We ran PET-OMat-S+D3(BJ) (machine-learned potential) on Rh substituting for Si (site 2 of 2) in 4H-SiC in P63mc (1 in 16) and found that its substitution energy E$_{sub}$ is 4.21 eV.
When niobium on the titanium site (Nb$_{Ti}$) in Ti$_2$W in P-3m1, #164 (1 in 36) is calculated with r2SCAN+SOC, the substitution energy E$_{sub}$ is -0.12 eV.
When lead on the gallium site (Pb$_{Ga}$) in MnGaGe in P4/nmm, #129 (1 in 8) is calculated with PET-OMat-S (machine-learned potential), the substitution energy E$_{sub}$ is 1.63 eV.
We ran r²SCAN on yttrium on the lanthanum site (Y$_{La}$) in La$_2$ZrO$_5$ in Cmcm, #63 (1 in 8) and found that its substitution energy E$_{sub}$ is -0.36 eV.